Calculated properties

Crystal & Space group & System & Functional & Remark & Result \\
\hline
CoK$_{2}$O$_{6}$Se$_{2}$ & C2/m & - & r2SCAN+U and HSE06 & - & maximum polar-mode LO frequency ω$_{LO}$ 825 cm⁻¹ \\
mullite-type Al$_{4}$Bi$_{2}$O$_{9}$ & - & - & DFT (r2SCAN) & - & slope of the CB edge energy vs. temperature at T = 300 K in a fixed cell -0.27 meV/K; zero-point renormalization of the conduction band minimum at fixed lattice parameters -168 meV; electron–phonon renormalisation of the conduction band minimum at 300 K with fixed lattice parameters -212 meV \\
B$_{2}$BaMnO$_{6}$ & R$\bar{3}$ & temperature: 600 K & r2SCAN+U & - & phonon thermal conductivity in the a direction inside one 100 nm grain 3.5 W/(m·K); lattice thermal conductivity κ$_{L}$ of an individual 100 nm crystallite along the b axis 3.5 W/(m·K); κ$_{L}$ along c in a single 100 nm grain 1.1 W/(m·K) \\
NO3Br & P212121 & holes & r2SCAN + SOC & - & thermoelectric power at 900 K and a carrier density of 1e+18 cm⁻³ 754 μV K⁻¹; thermoelectric power at 900 K and a carrier density of 1e+19 cm⁻³ 556 μV K⁻¹; thermoelectric power at 900 K and a carrier density of 1e+20 cm⁻³ 359 μV K⁻¹; thermoelectric power at 900 K and a carrier density of 1e+21 cm⁻³ 176 μV K⁻¹ \\
FO$_{3}$ScSr$_{2}$ & P4/nmm & n-type carriers & r2SCAN + SOC & - & thermoelectric power at 900 K and a carrier density of 1e+18 cm⁻³ -544 μV K⁻¹; thermoelectric power at 900 K and a carrier density of 1e+19 cm⁻³ -348 μV K⁻¹; thermoelectric power at 900 K and a carrier density of 1e+20 cm⁻³ -162 μV K⁻¹ \\
Ag$_{2}$Cr$_{2}$O$_{7}$ & P$\bar{1}$ & p-type carriers & r2SCAN + SOC & The undoped crystal's own electrons and holes change the coefficient by 10 μV/K or more up to 10¹⁸ per cm³ at 900 K, and the second set's often at heavier doping and lower temperature too. Those values hang on the gap, and on giving electrons and holes the same relaxation time. r2SCAN usually makes a gap too narrow. HSE06 gives these bands a gap of 2.42 eV & thermoelectric power at 900 K and a carrier density of 1e+18 cm⁻³ 722 μV K⁻¹; thermoelectric power at 900 K and a carrier density of 1e+19 cm⁻³ 602 μV K⁻¹; thermoelectric power at 900 K and a carrier density of 1e+20 cm⁻³ 404 μV K⁻¹; thermoelectric power at 900 K and a carrier density of 1e+21 cm⁻³ 208 μV K⁻¹ \\
Bi$_{2}$GaMnO$_{6}$ & P1 & - & r2SCAN+U and HSE06 & - & ε(0) 41.1 \\
CdInPSe & R3m & p-type carriers & r2SCAN + SOC & The undoped crystal's own electrons and holes change the coefficient by 10 μV/K or more up to 10¹⁸ per cm³ at 900 K, and the second set's often at heavier doping and lower temperature too. Those values hang on the gap, and on giving electrons and holes the same relaxation time. r2SCAN usually makes a gap too narrow. HSE06 gives these bands a gap of 1.29 eV & thermoelectric power at 900 K and a carrier density of 1e+18 cm⁻³ 653 μV K⁻¹; thermoelectric power at 900 K and a carrier density of 1e+19 cm⁻³ 486 μV K⁻¹; thermoelectric power at 900 K and a carrier density of 1e+20 cm⁻³ 296 μV K⁻¹; thermoelectric power at 900 K and a carrier density of 1e+21 cm⁻³ 134 μV K⁻¹ \\
CrMoSe$_{4}$ & P$\bar{6}$m2 & temperature: 600 K & r2SCAN+rVV10 & - & cutoff frequency for 50% of the phonon heat transport in 100 nm grains 76 cm⁻¹; cutoff frequency for 90% of the phonon heat transport in 100 nm grains 127 cm⁻¹ \\
Te2SO7 & Pmn21 & - & r2SCAN and r2SCAN+rVV10 & signs depend on the cell's orientation & electro-optic tensor element r$_{33}$ 8.32 pm/V; electro-optic tensor element r$_{51}$ 7.04 pm/V; electro-optic tensor element r$_{13}$ 2.93 pm/V; electro-optic tensor element r$_{23}$ -0.35 pm/V; electro-optic tensor element r$_{42}$ 0.24 pm/V \\
Ba(C2H2O4)(C2O4)·2H2O & C2/c & electrons & HSE06 + SOC & The electrons are so heavy that they may hop rather than move in bands, which the calculation assumes & thermoelectric power at 900 K and a carrier density of 1e+18 cm⁻³ -793 μV K⁻¹; thermoelectric power at 900 K and a carrier density of 1e+19 cm⁻³ -595 μV K⁻¹; thermoelectric power at 900 K and a carrier density of 1e+20 cm⁻³ -396 μV K⁻¹; thermoelectric power at 900 K and a carrier density of 1e+21 cm⁻³ -190 μV K⁻¹ \\
CaSiTeO6 & P312 & at 300 K & DFT (r2SCAN) & - & median v$_{g}$ of heat-carrying phonons along the direction of lowest κ 2.2 km/s; median lifetime of phonons carrying heat along the worst-conducting direction 13 ps \\
Ruddlesden–Popper Ba$_{3}$O$_{7}$Sn$_{2}$ & - & - & DFT (r2SCAN) & - & Fröhlich polaron constant α of conduction electrons 1.82; binding energy of the electron polaron 103 meV; polaron mass for electrons 0.53 m0; ⟨ħω_LO⟩ 55 meV \\
Ca$_{7}$Cl$_{2}$H$_{12}$ & P$\bar{6}$ & temperature: 300 K & DFT (r2SCAN) & - & phonon frequency at which cumulative κ$_{lat}$ reaches 50% of the total 98 cm⁻¹; phonon frequency at which cumulative κ$_{lat}$ reaches 90% of the total 165 cm⁻¹ \\
Cu2ScCrO4 & P-3m1 & - & r2SCAN+U & - & O c-axis RMS displacement at 298 K 0.066 Å; O RMS displacement ⊥ c at 298 K 0.076 Å \\
AlBa$_{2}$NbO$_{6}$ & Fm$\bar{3}$m & - & hybrid DFT (HSE06) & - & electronic contribution to the dielectric constant 4.33; optical index n 2.08; birefringence δ 0.000; R (below E$_{g}$) 0.123; electronic polarisability 15.9 Å³ per formula unit \\